Simulation summary

## atomic Cl adsorbed on Si(100)-(2×1), with one NH2 and one H on each dimer, and every NH2 on the same side of the row, coverage 0.85 per nm²
r2SCAN+rVV10 results
remark: a self-trapped state could be lower; the gap nearly closes, so it's sensitive to the cell and method; a bond of the surface opens
shortest bond from adsorbate Cl to surface Si: 2.12 Å
shortest hydrogen bond (N-H···Cl, from the surface's H to the acceptor): 2.59 Å

## methylated a-SiO₂ slab modeling SiOCH, bearing 2.8 Si-CH₃ groups and 1.4 OH groups per nm², bis(cyclopentadienyl)ruthenium adsorbed on a full inhibitor layer of acetic acid (bound by AcOH + OH* → C2H3O2* + H2O; 0.7 per nm²), 1.45 nm² cell, gas at 10 Pa
transition-state theory on ωB97M-V//r2SCAN+rVV10 results
remark: not checked against measurements; one patch of a glass that a learned potential made; the slab may have a lower form; with estimated vibrations
log10 of the equilibrium fractional coverage by the intact molecule, ignoring reactions (250 °C): -7.1

## the reaction Cu(dmap)2* → Cu(dmap)* + dmap* on Cu(111), dmap: 1-dimethylamino-2-propoxide
RPBE//rev-vdW-DF2 results
remark: the saddle has no imaginary mode on a rigid slab
activation barrier from the adsorbed reactant: 0.59 eV
energy of the transition state relative to the gas-phase reactant: 0.62 eV

## amorphous InGaZnO4 of low density (4.75 g/cm³), In atom (bonded to 5 O; 3.84 Å from the defect) at interstitial H (charge +1; as a hydroxyl; nearest metals Ga at 2.4 Å, Zn at 2.6 Å, Ga at 3.2 Å, In at 3.2 Å and Ga at 3.4 Å)
r²SCAN results
remark: not checked against measurements; a learned potential made the glass; includes a lasting rearrangement of the glass; without the cell's charged background, about 0.2 eV higher per unit of positive charge; with the core hole its sign may differ
initial-state In 1s binding-energy shift (relative to its element's mean in the defect-free film): -0.20 eV
initial-state In 1s binding-energy shift (relative to the same atom without the defect): 0.00 eV

## polar orthorhombic (Pca21) ZrO2, (011) film at +1% biaxial strain, single domain, axis 1 the long one and 3 along the polarization as counted from fluorite
GGA-PBEsol results
remark: not checked against measurements
piezoelectric constant d33,f of a clamped film (along its normal): -2.50 pm/V

## a-In–Ga–Zn–O with cation ratio In:Ga:Zn = 2:3:1, O atom (bonded to 1 In, 1 Ga and 2 Zn; 3.98 Å from the defect) at an O vacancy holding one H (charge -1; as H on metal; the missing O was bonded to 1 In and 2 Ga; nearest metals Ga at 2.0 Å, In at 2.1 Å, Ga at 2.2 Å, Ga at 2.6 Å and Ga at 3.4 Å)
r²SCAN results
remark: such values missed their lab check; a learned potential made the glass; it may ionize in a larger cell; metals trap two of the electrons, and in HSE06 such forms are almost never as stable as charge +1; the sign means little, as η is near 1
quadrupole coupling C_Q of ¹⁷O: 3.00 MHz
field-gradient asymmetry η: 0.98

## sixth transition state in the aqueous cleavage of the Si-N bond of SiF3-N(SiH3)2 (a cluster model of silicon nitride) by H2PO4⁻, 3 further explicit waters, etchant at 1 mol/L, associative path; at this point: Si-N breaks
B3LYP-D4/C-PCM results
Si-N distance (bond to the leaving group): 2.984 Å
magnitude of the imaginary frequency: 47 cm-1

## monoclinic HfO2 (P21/c), vacancy of O, on the O site with 4 Hf neighbours at a mean 2.20 Å, net spin 1 μB at charge -1 and 2 μB at charge -2
HSE06 results
remark: the spin is unsure; the host also self-traps holes; such energies were too low in their lab check
vertical emission energy if radiative (hole capture at charge -2): 4.95 eV

## polar orthorhombic (Pca21) Hf₀.₅Zr₀.₅O₂ with Ga on 6.25% of the cation sites and compensating vacancies on 1.56% of the O sites, (001) film at -2% biaxial strain, one quasi-random Hf15Zr15Ga2O63 cell
r²SCAN results
remark: not checked against measurements
mean static permittivity (at fixed strain): 23.5
static permittivity normal to the film (at fixed strain): 27.7
mean optical permittivity: 4.83
static permittivity along the long axis a (at fixed strain): 19.6
static permittivity along b (at fixed strain): 23.3
static permittivity along the polar axis c (at fixed strain): 27.7

## bcc Mo(110)/B20 CoSi(001) interface, listed from the bottom up, matched at 8:3 surface cells, strained by up to 2.2%, each crystal's close-packed rows turned from the last one's by 10°
r²SCAN results
remark: an idealized interface
interlayer spacing (between the lower Mo and the upper CoSi): 2.39 Å
shortest Mo-Si distance (between the lower Mo and the upper CoSi): 2.41 Å
shortest Mo-Co distance (between the lower Mo and the upper CoSi): 2.37 Å

## a-In–Ga–Zn–O with cation ratio In:Ga:Zn = 2:2:1, O atom (bonded to 2 In and 1 Ga; 3.73 Å from the defect) at interstitial H (charge +1; as a hydroxyl; nearest metals Ga at 2.4 Å, In at 2.6 Å, In at 2.7 Å, In at 3.0 Å and Ga at 3.3 Å)
LAK on r2SCAN geometries results
remark: such values missed their lab check; a learned potential made the glass; includes a lasting rearrangement of the glass
quadrupole coupling C_Q of ¹⁷O: 4.28 MHz

## Cu₂O(100) with a bridging OH density of 5.6 nm⁻², as a model of the native oxide on Cu, reaction WCl5 → WCl4* + Cl* (with one of the surface's O pulled off it and onto the W, so that the unit has no bond to the surface), 1.43 nm² cell, gas at 10 Pa
transition-state theory on HSE06-D3(BJ)//r2SCAN+rVV10 results
remark: r2SCAN+rVV10 missed its lab check on sticking probabilities; a lower path may exist; a lower, reacted state exists; an electron probably moves on adsorption; includes a rearrangement of the surface; its electronic state is in doubt; other bonds change too; the product can fall back, so it assumes a further step that takes 1 s
log10 of the net rate per site in s⁻¹, ignoring competing reactions (150 °C): 4.1
log10 of the net rate per site in s⁻¹, ignoring competing reactions (250 °C): 4.1
log10 of the net rate per site in s⁻¹, ignoring competing reactions (350 °C): 4.0
log10 of the net rate per site in s⁻¹, ignoring competing reactions (450 °C): 3.9

## CO adsorbed on bare β-Si3N4(0001), coverage 0.67 per nm², intact
r2SCAN+rVV10 results
remark: not checked against measurements; the surface is metastable, as it has a lower form
adsorption energy (negative if bound): -2.00 eV

## Ta (P4₂/mnm, #136), substitutional ruthenium impurity, the lowest of the inequivalent sites
r²SCAN results
Bader charge of Ru: -1.72 e
magnetic moment of Ru: 0.0 μB
relaxation volume: -5.3 Å³
shortest Ru-Ta distance: 2.67 Å

## the aqueous equilibrium [Sb(C3H2O4)(OH)(H2O)] + H2O ⇌ [Sb(C3H2O4)(OH)2(H2O)]⁻ + H⁺, ligand, in any protonation state: malonate
r2SCAN-D4/SMD//B3LYP-D4 with no outer waters and a literature proton hydration energy results
remark: the same calculation in ωB97M-V/SMD missed its lab check; the method's mean absolute error on like measurements is 4.0 log units
pKa at 25 °C: 5.6

## TiN(100) surface carrying 2.8 adsorbed hydrogen atoms per nm², with no adsorbates beforehand, removal of one surface atom as TiH(g), 0.71 nm² cell
r2SCAN+rVV10 results
remark: not checked against measurements; an upper bound
removal energy (at the easiest site found, with any ligands taken from the surface): 7.97 eV

## 3C-SiC (F-43m), B on Si's site next to interstitial H, in its lowest form at each charge
HSE06 results
remark: not checked against measurements
change in formation energy at a hydrostatic volume change of -1.5% (charge 0): -32 meV
change in formation energy at a hydrostatic volume change of +1.5% (charge 0): 28 meV
change in formation energy at -2% biaxial strain in the (001) plane in the most favourable orientation (charge 0): -76 meV
change in formation energy at +2% biaxial strain in the (001) plane in the most favourable orientation (charge 0): 37 meV
change in formation energy at -1% strain under uniaxial stress along [110] in the most favourable orientation (charge 0): -74 meV
change in formation energy at +1% strain under uniaxial stress along [110] in the most favourable orientation (charge 0): -49 meV

## CHCC* → CHC* + C* on Al/Sc-terminated Al₃Sc(111)
harmonic transition-state theory on rev-vdW-DF2 results
remark: this method missed its lab check on barriers; a much lower path may exist
log10 of the forward rate constant in s⁻¹ (200 °C): 0.3
log10 of the forward rate constant in s⁻¹ (300 °C): 2.5
log10 of the forward rate constant in s⁻¹ (400 °C): 4.1

## Ru (P63/mmc), free-standing 2.99 nm thick (0001) film, 14 atomic layers, with 7.9 N atoms/nm² adsorbed in an ordered layer on the top face
r²SCAN results
height of N above the film's highest atom: 1.05 Å
shortest distance from adsorbed N to Ru: 1.89 Å

## dissociative electron attachment to gas-phase HBr yielding H⁻ and Br
ωB97M-V//ωB97X-D3(BJ) results
remark: not checked against measurements
thermochemical threshold energy at 0 K: 2.86 eV

## SiHCl₂* dissociation to SiCl₂* + H* on the Ti₅Si₃(0001) surface exposing both Si and Ti
RPBE//rev-vdW-DF2 results
remark: the program warned about an electronic state
activation barrier from the adsorbed reactant: 0.42 eV

## gas-phase dissociation Si(O)Me → SiO + CH3
ωB97M-V//ωB97X-D3(BJ) results
remark: not checked against measurements
bond dissociation energy at 0 K: 0.86 eV

## BCl₃ on the clean rutile SnO₂(110) surface, coverage 0.78 per nm², reacted: split into BCl2 (on O and Sn) and Cl (on Sn), 1 B-Cl bond opened
RPBE-D3//r2SCAN+rVV10 results
remark: not checked against measurements; depends on the slab's thickness; other products may be lower
reactive adsorption energy from the gas (negative if exothermic): -2.51 eV

## the reaction SiBr3* → SiBr2* + Br* on Si-terminated TaSi2(10-12)
RPBE//rev-vdW-DF2 results
remark: not checked against measurements
reaction energy (each species adsorbed separately): -0.25 eV